- YNiGe3 (yttrium nickel germanide) (Cmmm), r2SCAN-optimized geometry with lattice parameters a < c < b: r2SCAN with spin–orbit coupling areal ballistic conductance for transport normal to the (001) plane 0.414 ×10¹⁵ S/m², areal ballistic conductance for transport normal to the (100) plane 0.444 ×10¹⁵ S/m², areal ballistic conductance for transport normal to the (010) plane 0.196 ×10¹⁵ S/m², areal ballistic conductance for transport normal to the (110) plane 0.438 ×10¹⁵ S/m², areal ballistic conductance for transport normal to the (101) plane 0.398 ×10¹⁵ S/m², areal ballistic conductance for transport normal to the (011) plane 0.408 ×10¹⁵ S/m²